Y2Ni5Zn12 in R-3m by r²SCAN => absorptive part of the interband relative permittivity at 0.5 eV 123, absorptive part of the interband relative permittivity at 0.75 eV 75, absorptive part of the interband relative permittivity at 1 eV 47, absorptive part of the interband relative permittivity at 1.25 eV 31, absorptive part of the interband relative permittivity at 1.5 eV 22, absorptive part of the interband relative permittivity at 2 eV 14